* the reaction SiF3* → SiF2* + F* on Si-terminated tetragonal MoSi2(112): r2SCAN+rVV10//rev-vdW-DF2 (remark: not checked against measurements) reaction energy with each species adsorbed separately -0.03 eV
* the reaction CH2CCHC(CH2)OH* → CH2CCHC(CH2)O* + H* on Mo(111): rev-vdW-DF2 (remark: not checked against measurements) reaction energy with each species adsorbed separately -1.28 eV
* SiO2(101) surface (α-cristobalite) bearing 4.9 OH/nm² as single silanols, reaction O-SiPh(OMe)2* + H → O-SiPh(OMe)* + MeOH (ligand's removal by a hydrogen atom; following O-H* + SiPh(OMe)3 → O-SiPh(OMe)2* + MeOH; the grafted Si is bonded to one O of the surface), 1.63 nm² slab cell: r2SCAN+rVV10 (remark: not checked against measurements) reaction energy with both reactants and products at infinite separation 0.98 eV
* clean Ru(0001), reaction RuO4 → RuO3* + O* at a full inhibitor layer of 1,3-dimethylimidazol-2-ylidene (bound by IMe → C5H7N2* + ½ H2; 3.8 per nm²), less one molecule per cell,, lateral cell area: 1.57 nm²: rev-vdW-DF2//r2SCAN+rVV10 (remark: not checked against measurements; a structure isn't fully relaxed; its electronic state is in doubt; other bonds change too) reaction energy from the separated reactants to the adsorbed products -5.02 eV
* amorphous Si3N4 with surface densities of 4.3 NH2 and 4.3 NH per nm², reaction Mo(CO)6 → MoC6O6(NH2)* (in which the surface's Si-N bond parts, with what it took from the surface in brackets) at a full inhibitor layer of butanal (bound by butanal → C4H8O*; 0.9 per nm²), lateral cell area: 1.16 nm²: rev-vdW-DF2//r2SCAN+rVV10 (remark: not checked against measurements; its edge-sharing tetrahedra may be unusually reactive; one patch of a glass that a learned potential made; the slab has a lower form) reaction energy from the separated reactants to the adsorbed products -0.37 eV
* TiN(111), with a full layer of F in the places of the next N, reaction F* + BuSH → SBu* + HF (BuSH = butanethiol), 0.93 nm² cell: RPBE//r2SCAN+rVV10 (remark: not checked against measurements) reaction energy from the separated reactants to the adsorbed products 0.43 eV, reaction energy to the fully separated products, referenced to the separated reactants 0.53 eV, energy required to desorb the gaseous product 0.10 eV
* reaction cyclo[CH2CH2CH2CH2CH]* → cyclo[CH2CH2CH2CHCH]* + H* on Ni/Si-terminated NiSi(010) (axes b < a < c): optB88-vdW//rev-vdW-DF2 (remark: not checked against measurements) reaction energy with each species adsorbed separately -0.44 eV
* the reaction CH3N(CH)CH3* → CH3N(CH)CH2* + H* on Ni-terminated δ-Ni2Si(100) (axes b < a < c): r2SCAN+rVV10//rev-vdW-DF2 (remark: not checked against measurements) reaction energy with each species adsorbed separately 0.05 eV
* step in which adsorbed CHCC(C)CHCHC and adsorbed O react to give adsorbed CCHCHC(C)CC and adsorbed OH on Ir(211): optB88-vdW//rev-vdW-DF2 (remark: not checked against measurements) reaction energy with each species adsorbed separately 0.34 eV
* loss of one H atom from adsorbed SiH3CH3 to the surface, forming SiH2CH3* and H*, on Si-terminated Mo3Si(110): optB88-vdW//rev-vdW-DF2 (remark: not checked against measurements) reaction energy with each species adsorbed separately 0.14 eV
* CH3CH2CH* ⟶ CH3CH2C* + H* at the Al-terminated (110) facet of γ-phase TiAl: RPBE//rev-vdW-DF2 (remark: not checked against measurements) reaction energy with each species adsorbed separately -0.30 eV
* non-crystalline LaAlO3, reaction La-O + HF → La-F + H-O of one molecule with one La-O bond, one representative site: d(La–O) = 2.5 Å, attacked La neighbors 8 O, leaving O neighbors 1 Al + 3 La, ∠La–O–X = 92°, 98°, 104° from this bond: PBE0-D3(BJ) on r2SCAN+rVV10 geometries (remark: the same calculation in r2SCAN+rVV10 missed its lab check on reaction energies; a learned potential made the glass; other bonds change too; the search is unsure in glasses with a metal; the molecule falls apart with no barrier) reaction energy relative to the gas-phase molecule and the pristine glass (negative = exothermic) -0.97 eV
* the reaction cyclo[C(CHC)CHCHCHCH]* → CHCHCHCHCCHC* on Ni(111): rev-vdW-DF2 (remark: not checked against measurements) reaction energy with each species adsorbed separately 0.61 eV
* a-Al2O3 slab with 7.2 surface OH per nm², reaction O-H* + MoCp2H2 → O-MoH2(C5H5)* + CpH (MoCp2H2 = bis(cyclopentadienyl)dihydridomolybdenum) at a full inhibitor layer of acetic acid (bound by AcOH + OH* → C2H3O2* + H2O; 5.4 per nm²), less one molecule per cell,, lateral cell area: 1.11 nm²: r2SCAN+rVV10 (remark: not checked against measurements; one patch of a glass that a learned potential made; the reference layer relaxed to a lower form; the slab has a lower form) reaction energy from the separated reactants to the adsorbed products 2.33 eV
* reaction cyclo[C(CH2CH3)(Si)CHCHCHCH]* → (EtCp)* + Si* on Si-terminated NiSi2(111): r2SCAN+rVV10//rev-vdW-DF2 (remark: not checked against measurements) reaction energy with each species adsorbed separately -0.18 eV
* Cl-covered Si(001)-2×1, strained by +1.5% in its plane, reaction Ge (second layer) + Si (top layer) → Ge (top layer) + Si (second layer) (direct exchange between the top two layers; the two bonded atoms swap places directly, with no adatom or vacancy to help), 2.44 nm² cell: HSE06-D3(BJ)//r2SCAN+rVV10 (remark: not checked against measurements) reaction energy (ΔE_rxn) 0.33 eV
* amorphous sp²-bonded BN, reaction B-N + H2 → B-H + H-N of one molecule with one B-N bond, at one 1.48 Å bond picked for a low transition state, with the attacked B bonded to 3 N, and the leaving N to 3 B at angles of 102° and 143° to the bond: r2SCAN on r2SCAN+rVV10 geometries (remark: the same calculation in r2SCAN+rVV10 missed its lab check on reaction energies; the glass is a bond-switching model; other bonds change too) reaction energy relative to the gas-phase molecule and the pristine glass (negative = exothermic) -1.50 eV
* surface reaction W(OH)Cl4_ads → WCl4_ads + OH_ads over W(110): r2SCAN+rVV10//rev-vdW-DF2 (remark: this method puts whole depositions too far uphill) reaction energy with each species adsorbed separately -0.63 eV
* loss of one I atom from adsorbed AlClI3 to the surface, forming AlClI2* and I*, on Al-terminated Al3Ti(110): rev-vdW-DF2 (remark: this method puts whole depositions too far uphill; a bond is so stretched that an adsorbate may be little more than its pieces) reaction energy with each species adsorbed separately -0.75 eV
* Si32C16O48H32 model of organosilicate glass (SiCOH) in which one bridge in four is CH2, reaction Si-C + HF → Si-F + H-C of one molecule with one Si-C bond, scission of a representative 1.85 Å bond, with 2 O and 2 C around the attacked silicon and 2 H and 2 Si around the leaving carbon, whose other bonds lie 105°, 109° and 118° from it: r2SCAN on r2SCAN+rVV10 geometries (remark: the same calculation in r2SCAN+rVV10 missed its lab check on reaction energies; the glass is a bond-switching model) reaction energy relative to the gas-phase molecule and the pristine glass (negative = exothermic) -0.61 eV
* loss of one H atom from adsorbed CNH to the surface, forming CN* and H*, on Si-terminated NbSi2(10-12): RPBE//rev-vdW-DF2 (remark: not checked against measurements) reaction energy with each species adsorbed separately 0.22 eV
* loss of one Cl atom from adsorbed SiClF3 to the surface, forming SiF3* and Cl*, on Si-terminated TaSi2(10-12): rev-vdW-DF2 (remark: not checked against measurements) reaction energy with each species adsorbed separately -0.88 eV
* clean (10-10)-oriented slab of wurtzite ZnO, ligand transfer O* + TiF4 → O-TiF3* + F*, which hands F to a top Zn atom (originally bonded to 3 O), lateral cell area of 1.34 nm²: HSE06-D3(BJ)//r2SCAN+rVV10 (remark: not checked against measurements; the ligand ends on another atom) product energy with respect to the separated reactants -2.36 eV
* amorphous TiO2 with 4.1 OH per nm², reaction [C2H5O]* + MoO2Cl2 → Cl* + [C2H5O]MoO2Cl at a full inhibitor layer of ethanol (bound by EtOH + OH* → C2H5O* + H2O; 4.1 per nm²), less one molecule per cell,, 1.46 nm² cell: rev-vdW-DF2//r2SCAN+rVV10 (remark: not checked against measurements; one patch of a glass that a learned potential made) reaction energy to the fully separated products, referenced to the separated reactants 0.02 eV
* reaction AlCpCl2* → AlCl2* + (Cp)* on Al-terminated Al3Ta(110): optB88-vdW//rev-vdW-DF2 (remark: this method puts whole depositions too far uphill) reaction energy with each species adsorbed separately 0.48 eV
* reaction Co(cyclo[C(CHCH3)CHCHCHCH])(EtCp)* → Co(EtCp)* + cyclo[C(CHCH3)CHCHCHCH]* on Co(0001): r2SCAN+rVV10//rev-vdW-DF2 (remark: this method puts whole depositions too far uphill; its magnetic state may differ from rev-vdW-DF2's) reaction energy with each species adsorbed separately -0.45 eV
* reaction Al(iPr-amd)(CH3)2* → Al(iPr-amd)(CH3)* + CH3* on Cu(111), iPr-amd: N,N'-diisopropylacetamidinate: r2SCAN+rVV10//rev-vdW-DF2 (remark: this method puts whole depositions too far uphill) reaction energy with each species adsorbed separately -0.30 eV
* amorphous MoO3 with 4.1 OH per nm² (a model of molybdenum's native oxide), reaction O-H* + Si(nPr)(OMe)3 → O-Si(nPr)(OMe)2* + MeOH (Si(nPr)(OMe)3 = trimethoxy(propyl)silane), 1.46 nm² cell: r2SCAN+rVV10 (remark: not checked against measurements; one patch of a glass that a learned potential made) reaction energy from the separated reactants to the adsorbed products -0.73 eV, reaction energy to the fully separated products, referenced to the separated reactants -0.41 eV, energy required to desorb the gaseous product 0.32 eV
* reaction Ru(EtCp)* → Ru* + (EtCp)* on Al-terminated RuAl(100): RPBE//rev-vdW-DF2 (remark: this method puts whole depositions too far uphill) reaction energy with each species adsorbed separately 1.45 eV
* CH3N* dissociation to CH3* + N* on the Ti5Si3(0001) surface exposing both Si and Ti: rev-vdW-DF2 (remark: not checked against measurements; the program warned about an electronic state) reaction energy with each species adsorbed separately -1.34 eV
* the reaction CH2NH* → CHNH* + H* on Sc/Si-terminated ScSi(010) (axes c < a < b): optB88-vdW//rev-vdW-DF2 (remark: not checked against measurements) reaction energy with each species adsorbed separately -0.02 eV
* amorphous SiCN:H with a hydrogen content of 39 at.% (simulation cell Si36N22C28H54), reaction Si-C + H2O → Si-OH + H-C of one molecule with one Si-C bond, at a single typical bond 1.85 Å long, where the attacked Si has 1 Si–H, 1 Si–N and 2 Si–C bonds and the leaving C has 1 C–H and 3 C–Si bonds, the reacting one at 106°, 110° and 116° to the others: r2SCAN on r2SCAN+rVV10 geometries (remark: the same calculation in r2SCAN+rVV10 missed its lab check on reaction energies; the glass is a bond-switching model) reaction energy relative to the gas-phase molecule and the pristine glass (negative = exothermic) 0.62 eV